First-principles data

We ran GGA-PBEsol on a (100)-oriented surface of tetragonal Ga2AlP3 (space group No. 119) (7.7 Å thick film) and found that its ionisation energy is 5.5 eV.
We ran WC on tetragonal TaMoN (space group No. 129) and found that its theoretical VBM–CBM gap is 0.0 eV.
We ran GGA-PBE on a (110)-oriented surface of orthorhombic Li3PS2Se2 (space group No. 42) (14.4 Å thick film) and found that its electron affinity (EA) is 3.8 eV.
We ran GGA-PBEsol on a neutral vacancy on the Ti sublattice (V_Ti) (site 2 of 2) in rhombohedral HfTi3N4 (space group No. 166) (32-atom supercell) and found that its D(E) averaged from about 0.4 eV below to about 0.4 eV above EF is 0.367 states/eV per atom.
We ran PET-OMat-S (machine-learned potential) on monoclinic Mn4CoIr3Si4 (space group No. 6) and found that its bulk elastic modulus is 156 GPa.
We ran GGA-PBEsol on a (10-10)-oriented surface of cadmoselite (cadmium selenide) (11.2 Å thick film) and found that its theoretical VBM–CBM gap is 1.1 eV. Experiment gives bulk CdSe (P63mc) a band gap of 1.75 eV (298 K).
We ran PET-OMat-S (machine-learned potential) on Bi-site Pb (Pb_Bi) in rhombohedral SnBiSbTe4 (space group No. 160) (1/4 substitution) (remark: doubtful: it includes the strain energy of another functional's geometry) and found that its ΔE_sub is -0.2 eV.
We ran GGA-PBEsol on a neutral vacancy on the Zr sublattice (V_Zr) (3-fold site) in hexagonal ZrMoN2 (space group No. 174) (36-atom supercell) and found that its D(E) averaged from about 0.4 eV below to about 0.4 eV above EF is 0.251 states/eV per atom.
When Sb2Se2Te (space group R3m) is calculated with HSE, the theoretical smallest direct gap is 0.611 eV.
When CdZnTe2 (space group P3m1) is calculated with PBE0@PBE, the theoretical smallest direct gap is 2.127 eV.
When In-site Sn (Sn_In) in rhombohedral InAuSb2 (space group No. 160) (1/7 substitution) is calculated with LDA, the D(E) averaged from about 0.4 eV below to about 0.4 eV above EF is 0.603 states/eV per atom.
When a (10-10)-oriented surface of NiAs-type chromium antimonide (10.1 Å thick film) is calculated with AM05, the D(E) averaged from about 0.2 eV below to about 0.2 eV above EF is 0.570 states/eV per atom, the near-EF spin polarization is 31.50 % and the highest spin moment of any atom is 3.135 Bohr magnetons.
When Ge-site Bi (Bi_Ge) (site 1 of 3) in orthorhombic Ge3SiO8 (space group No. 47) (1/9 substitution) is calculated with PBE+D3 (remark: doubtful), the net spin magnetic moment per cell is 0.070 Bohr magnetons and the highest spin moment of any atom is 0.017 Bohr magnetons.
We ran GGA-PBEsol on a neutral vacancy on the Ti sublattice (V_Ti) (site 3 of 3) in monoclinic Ti5CP4 (space group No. 12) (relative to the pure elements, supercell of 30 atoms) and found that its ΔEf is 4.4 eV.
When a (11-20)-oriented surface of trigonal CdHgTe2 (space group No. 156) (6.9 Å thick film) is calculated with GGA-PBEsol, the mean nearest-neighbour (NN) spacing is 2.762 Å, the film thickness (nucleus to nucleus) is 4.962 Å and the closest atom–atom distance is 2.742 Å.
We ran LDA on a two-dimensional crystal of rhombohedral Ga2TeSe (space group No. 160) (3L) (remark: doubtful) and found that its electron affinity (EA) is 4.0 eV.
When a two-dimensional crystal of monoclinic CdZnCl2Br2 (space group No. 8) (thickness 1 layer) is calculated with LDA, the electron affinity (EA) is 3.9 eV.
When orthorhombic FeCoNi2B2 (space group No. 42) is calculated with GGA-PBE, the D(E) averaged from about 0.2 eV below to about 0.2 eV above EF is 0.894 states/eV per atom, the near-EF spin polarization is -38.50 % and the highest spin moment of any atom is 2.092 Bohr magnetons.
When Cl substituting for Te (site 4 of 5) in W2Mo2Se3Te5 (space group P3m1) (1 in 15) is calculated with rev-vdW-DF2, the theoretical widest band gap in the vicinity of the Fermi level is 0.444 eV and the theoretical highest occupied to lowest unoccupied eigenvalue gap is 0.000 eV.
When a neutral In-on-Al antisite defect (In_Al) (site 2 of 2) in trigonal In2AlN3 (space group No. 156) (36-atom supercell) is calculated with HSE06@PBE, the theoretical widest band gap in the vicinity of the Fermi level is 1.114 eV and the theoretical highest occupied to lowest unoccupied eigenvalue gap is 1.114 eV.
When As-site Si (Si_As) in rock-salt yttrium arsenide (space group No. 225) (1/16 substitution) is calculated with GGA-PBEsol, the ΔE_sub is 2.2 eV.
When trigonal ZrTi2N3 (space group No. 164) is calculated with GGA-PBEsol, the D(E) averaged from about 0.4 eV below to about 0.4 eV above EF is 0.382 states/eV per atom.
When Ir substituting for Co (14-fold site) in Ru2Co3Si5 (space group P4/mmm) (1 in 12) is calculated with r2SCAN+rVV10, the D(E) averaged from about 0.4 eV below to about 0.4 eV above EF is 0.493 states/eV per atom.
When orthorhombic Hf3Ge3N4O6 (space group No. 38) is calculated with HSE, the theoretical VBM–CBM gap is 2.2 eV.
When monoclinic Te (tellurium) (space group No. 5) is calculated with WC (remark: doubtful: the gap is so narrow that the bands may be crossed or inverted), the theoretical VBM–CBM gap is 0.1 eV. When Te (P3121) is measured, the band gap is 0.34 eV (crystalline Te).
We ran GGA-PBEsol on a neutral vacancy on the Pb sublattice (V_Pb) in tetragonal perovskite lead titanium oxide (referenced to the elemental phases, 30 atoms per supercell, biaxial ε∥ = +0.5% in (001)) (remark: doubtful: it includes the strain energy of another functional's geometry) and found that its ΔEf is 4.6 eV.
We ran GGA-PBE on orthorhombic Pt2NiAgAl4 (space group No. 38) and found that its a-axis lattice constant is 3.021 Å, its unit-cell parameter b is 6.209 Å, its c-axis length is 12.39 Å, its crystallographic density Dx is 9.498 g/cm^3, its mean nearest-neighbour (NN) spacing is 2.599 Å and its average distance from Ag to its 14 nearest neighbors is 2.892 Å.
We ran GGA-PBEsol on a film with its surfaces parallel to the (001) planes of Sc2InN3 (approx. thickness: 10 Å, orientation: {110} (parent cubic basis)) and found that its electron affinity (EA) is 3.1 eV.
We ran LDA on a (11-20)-oriented surface of trigonal LiFeSSe (space group No. 156) (8.8 Å thick film) (remark: doubtful) and found that its specific surface energy is 0.2 J/m^2.
When a (010)-oriented surface of orthorhombic Ta2VC3 (space group No. 71) (8.7 Å thick film) is calculated with PET-MAD-S 1.6 (machine-learned potential), the specific surface energy is 1.5 J/m^2.
When HfNbN2 (space group P-6m2) is calculated with GGA-PBE, the D(E) averaged from about 0.4 eV below to about 0.4 eV above EF is 0.348 states/eV per atom.
When a (10-10)-oriented surface of hexagonal Tl3InGa2C3 (space group No. 189) (21.4 Å thick film) is calculated with GGA-PBEsol, the D(E) averaged from about 0.2 eV below to about 0.2 eV above EF is 0.221 states/eV per atom.